First-principles data

[r²SCAN+rVV10] H-terminated Si(111), reaction GeCl2(g) + H* → GeHCl2* (insertion in a surface bond) at a surface Si atom, 1.15 nm² cell: Ge-Si distance at the transition state (a bond that the reaction forms) = 2.44 Å, Ge-H distance at the transition state (a bond that the reaction forms) = 1.72 Å, Si-H distance at the transition state (a bond that the reaction breaks) = 1.92 Å, lower bound on the transition state's imaginary frequency = 272 cm-1